Computed values

compound; system; theory; remark; result
SiI₄/a-SiO₂ with 4.1 surface OH groups per nm²; undissociated, 0.69 molecules/nm²; HSE06-D3//r2SCAN+rVV10; "the same calculation in r2SCAN+rVV10 missed its lab check; one small patch, and a learned potential made the glass; the surface is metastable, as it has a lower form"; Ead (negative values indicate attraction to the surface) -1.15 eV
breakdown of Ti(C₆H₆)(NH₂) already adsorbed on N/Ti-terminated TiN(100) into Ti(C₆H₆)* and NH₂*; -; r2SCAN+rVV10//rev-vdW-DF2; the same calculation in rev-vdW-DF2 missed its lab check; Ea from the adsorbed reactant 1.48 eV
MoO₂Cl₂/Mo(110), clean surface; undissociated, 0.89 molecules/nm²; r2SCAN+rVV10; "this method missed its lab check; partly dissociated, with a bond stretched by over 18%; at best metastable, as a reacted form is lower in r2SCAN+rVV10"; Ead (negative values indicate attraction to the surface) -5.06 eV
melt-quenched amorphous InGaZnO₄ (quench rate 270 K/ps); "O atom (bonded to 1 In and 2 Ga; 3.31 Å from the defect) at interstitial H (charge -1; as a hydroxyl; nearest metals Ga at 2.3 Å, Ga at 2.6 Å, In at 2.9 Å, Ga at 2.9 Å and Zn at 3.0 Å)"; r2SCAN meta-GGA; "such values missed their lab check; a learned potential made the glass; metals trap two of the electrons, and in HSE06 such forms are almost never as stable as charge +1; includes a lasting rearrangement of the glass"; "¹⁷O NMR quadrupolar coupling parameter C_Q 5.74 MHz; EFG asymmetry parameter η 0.26"